Calculated properties

regular As-As bond with added NH near the interface of Al2O3 on As-terminated GaAs(001), at a depth of 1.0 Å in GaAs, measured from interface 1 between its upper As-terminated (001) face and Al2O3
functional: r²SCAN
remark: one site in one model; one charge is only metastable; a lower structure may be missing; the passivant doesn't stay bonded at the defect; the defect moves or rebonds away from this site; includes a wider rearrangement of the stack; the same calculation in HSE06 missed its lab check
E_t − E_v (0/-1), GaAs: -0.23 eV

H interstitial in the interfacial region of HfO2 on Ga-terminated (001) GaAs, 0.1 Å into the amorphous HfO2 from interface 2, the lower cation-terminated (001) face of GaAs against HfO2, bonded to 1 O at charge +1, bonded to 1 Ga + 1 Hf at charge -1
functional: HSE06
remark: one site in one model; a metastable level; the H stays a proton, with its electrons on the stack's own atoms; this method missed its lab check
E_t − E_v (0/-1), GaAs: 0.58 eV
energy from the 0/-1 defect transition level up to the GaAs CBM: 0.67 eV
Fermi level above the amorphous HfO2 VBM at which charge states 0 and -1 have equal formation energy: 2.78 eV
thermodynamic transition level (0/-1), energy below the conduction band minimum of amorphous HfO2: 2.78 eV